Computed values

## orthorhombic Ge3C (Imm2)
BEEF-vdW results
computed bandgap energy: 0.00 eV

## tetragonal In3BiTe4 (I4/mmm), (100) face, film thickness 15.6 Å
DFT-r2SCAN results
surface energy σ: 0.25 J m-2

## InAu2Bi (Pmmn), Pb substituting for In, 1 in 8
DFT-HSE06 results
substitution energy E_sub: 0.41 eV

## tetragonal K2FeGeTe4 (I-42m), neutral missing iron atom (VFe), simulation box of 32 atoms
DFT-HSE06 results
net spin magnetisation per cell: 14 Bohr magnetons
maximum atom-resolved spin moment: 3.752 Bohr magnetons

## rhombohedral Ba4Pd4LiAg3Zn4 (R3m)
DFT-HSE06 results
computed bandgap energy: 0.00 eV

## HfNiP (P63/mmc), (11-20) surface, 3.7 Å film
DFT (LDA) results
work function: 4.47 eV

## TbB2 (terbium diboride), film with its surfaces parallel to the (11-20) planes, slab thickness of about 8 Å
DFT-PBEsol results
work function: 2.88 eV

## Cs2Ca2PAs (P4mm), Na substituting for Ca, 1 in 8
PET-OMat-S+D3(BJ) (machine-learned potential) results
substitution energy E_sub: 1.61 eV

## La3AuZn2, film with its surfaces parallel to the (110) planes, ca. 8 Å thick, outermost gold exchanged for mercury
DFT-HSE06 results
DOS near EF (about ±0.2 eV): 0.811 states/eV per atom

## trigonal RbScGeCl6 (P312), neutral missing chlorine atom (VCl), simulation box of 27 atoms
DFT-HSE06 results
computed energy gap between occupied and unoccupied states: 1.959 eV
net spin magnetisation per cell: 1 Bohr magnetons
maximum atom-resolved spin moment: 0.308 Bohr magnetons

## Ta3B2 (P4/mbm), O substituting for B, 1 in 12
DFT-r2SCAN results
DOS near EF (about ±0.4 eV): 0.292 states/eV per atom

## wadsleyite (magnesium orthosilicate), titanium dopant on a magnesium site (TiMg) (site 1 of 3), 1/8 substitution
PBEsol+SOC results
net spin magnetisation per cell: 2 Bohr magnetons
maximum atom-resolved spin moment: 1.516 Bohr magnetons
highest atom-resolved orbital moment mL in absolute value: 0.033 Bohr magnetons

## FrScSe2 (P63/mmc), (11-20) surface, 8.0 Å film
DFT-PBEsol results
surface energy σ: 0.35 J m-2

## Ga2TeS (C2/m), sheet, 2 layers
PBEsol+D3(BJ) results
remark: doubtful: the result may have an error that comes from the set-up or the analysis
average electron effective mass: 0.20 m_0

## WMoS4, neutral antisite sulfur on the molybdenum sublattice (SMo) in a sheet, simulation box of 24 atoms
DFT (LDA) results
ionization potential (IP): 5.54 eV

## Ca2RuH6 (Fm-3m), (111) surface, 8.2 Å film
DFT (LDA) results
computed minimum direct energy gap: 2.422 eV